Simulation summary

Li₃(NH)(NH₂) (Pm); r²SCAN shifted to the HSE06 gap; long-wavelength index of refraction 1.72; clamped-ion dielectric permittivity ε(∞) 2.94; refractive index n (λ = 589 nm) 1.76; static electronic birefringence 0.060; optical birefringence at 589 nm 0.080; Abbe value 24
Ga(SO₄)F (P1̄); r²SCAN shifted to the HSE06 gap; long-wavelength index of refraction 1.62; clamped-ion dielectric permittivity ε(∞) 2.61; refractive index n (λ = 589 nm) 1.63; static electronic birefringence 0.017; optical birefringence at 589 nm 0.019; Abbe value 81